Compound & Symmetry & Case & Method & Remark & ΔE$_{sub}$ [eV] \\
\hline
Sb$_2$Se$_2$Te & R3m & substitutional Br on the Te site (BrTe), 1/7 substitution & MS1 & doubtful: it includes the strain energy of another functional's geometry & 0.1 \\
MgPtIn4 & I4/mcm & Al substituting for Pt, 1 in 4 & DFT-PBEsol & - & 1.9 \\
intermetallic CuIn & C2/m & substitutional Hg on the In site (HgIn) (next to 6 Cu and 6 In), 1/15 substitution & hybrid DFT (HSE06) & - & 0.0 \\
CaZr$_3$N$_4$ (calcium zirconium nitride) & P6$_3$/mmc & substitutional Hf on the Zr site (HfZr) (site 2 of 2), 1/18 substitution & PET-OMAD-S (machine-learned potential) & - & -0.1 \\
NbCoB2 & Pnma & Rh substituting for Co, 1 in 8 & rVV10 & doubtful: it includes the strain energy of another functional's geometry & 0.8 \\
Ni3Sn-type InTi$_3$ & - & substitutional Ga on the In site (GaIn), 1/6 substitution & PET-OMat-S (machine-learned potential) & - & -0.6 \\
AlNb$_2$C MAX phase & - & substitutional Ni on the Al site (NiAl), 1/8 substitution & DFT (r2SCAN) & doubtful & 1.6 \\
manganese(II) nitride & P4/mmm & substitutional O on the N site (ON), 1/16 substitution & DFT (r2SCAN) & - & -2.0 \\
intermetallic Y$_6$NiIn$_2$ & P$\bar{6}$2m & substitutional Lu on the Y site (LuY) (14-fold site), 1/18 substitution & PET-OMat-S (machine-learned potential) & - & 0.0 \\
Zn$_5$Se$_4$Te & Cm & substitutional Fe on the Zn site (FeZn) (next to 3 Se and 1 Te), 1/15 substitution & DFT-PBEsol & - & 1.7 \\
Ti$_2$PtNiSi$_2$ (titanium platinum nickel silicide) & R3m & substitutional Y on the Ti site (YTi) (10-fold site), 1/8 substitution & hybrid DFT (HSE06) & doubtful: it includes the strain energy of another functional's geometry & 0.9 \\
Ti$_2$CN & P$\bar{1}$ & substitutional P on the C site (PC) (site 1 of 2), 1/6 substitution & DFT (r2SCAN) & - & 2.0 \\
intermetallic Ba$_2$RuIrGa$_6$ & Fm$\bar{3}$m & substitutional Pd on the Ru site (PdRu), 1/4 substitution & MACE-MPA-0 (machine-learned potential) & - & -0.5 \\
HfSeH2 & R3m & As substituting for Se, 1 in 16 & hybrid DFT (HSE06) & doubtful: it includes the strain energy of another functional's geometry & 1.8 \\
AlB2-type yttrium diboride & P6/mmm & substitutional Lu on the Y site (LuY), 1/8 substitution & DFT-PBEsol & - & -0.3 \\
magnesium fluoride & Pbcn & substitutional Bi on the Mg site (BiMg), 1/8 substitution & DFT (r2SCAN) & - & 7.6 \\
intermetallic TiV$_5$W$_2$ & I4/mmm & substitutional Zr on the Ti site ($\mathrm{Zr_{Ti}}$), 1/4 substitution & hybrid DFT (HSE06) & doubtful: it includes the strain energy of another functional's geometry & 0.9 \\
Sn4SiGe5 & Cm & Bi substituting for Sn (site 2 of 4), 1 in 12 & DFT-PBEsol & - & 0.8 \\
zinc-blende indium nitride & - & substitutional Au on the In site (AuIn), 1/27 substitution & DFT (r2SCAN) & doubtful & 4.6 \\
tantalum & P6$_3$/mmc & substitutional Zr atom (ZrTa) (16-fold site), 1/36 substitution & DFT (r2SCAN) & - & 0.1 \\
vanadium & Im$\bar{3}$m & substitutional Y atom ($\mathrm{Y_{V}}$), 1/32 substitution & DFT-PBEsol & - & 2.4 \\
Ti5Ta3N4 & P4mm & Zr substituting for Ti (site 1 of 5), 1 in 20 & BEEF-vdW & - & 0.6 \\
Pd2InS3 & P-3m1 & Sn substituting for In, 1 in 6 & hybrid DFT (HSE06) & doubtful: the cells may differ in a second way, such as a distortion that only some of them made, so their differences needn't come from the stated change & 0.1 \\
intermetallic CoPt$_4$Ni$_4$ & I4/mmm & substitutional Fe on the Ni site (FeNi), 1/12 substitution & DFT (r2SCAN) & - & -0.7 \\
orthorhombic ZnGeN2 & Pna21 & Au substituting for Zn, 1 in 8 & DFT-PBEsol & - & 4.1 \\
C & R-3m & P substituting for C (site 1 of 2), 1 in 64 & DFT (r2SCAN) & doubtful: it includes the strain energy of another functional's geometry & 3.3 \\
HfRu$_3$C (hafnium ruthenium carbide) & Pm$\bar{3}$m & substitutional Sc on the Hf site (ScHf), 1/8 substitution & DFT (r2SCAN) & - & 0.1 \\
intermetallic Ta$_2$W$_3$Mo$_2$ & C2/m & substitutional Ti on the Ta site (TiTa), 1/8 substitution & SevenNet-0 (machine-learned potential) & - & -0.1 \\
intermetallic Ba$_2$MgZn$_3$Ga$_4$ & C222 & substitutional Au on the Zn site (AuZn) (5-fold site), 1/9 substitution & hybrid DFT (HSE06) & - & -0.6 \\
GeAs$_2$Te$_4$ & R$\bar{3}$m & substitutional I on the Te site (ITe) (6-fold site), 1/16 substitution & vdW-DF & doubtful: it includes the strain energy of another functional's geometry & -0.6 \\
MgCdZn$_2$Se$_4$ (magnesium cadmium zinc selenide) & Pmm2 & substitutional Hg on the Mg site (HgMg), 1/4 substitution & DFT (r2SCAN) & - & 2.5 \\
Hf2SnGeO8 & Cmm2 & Pb substituting for Sn, 1 in 4 & r2SCAN+SOC & - & 3.1 \\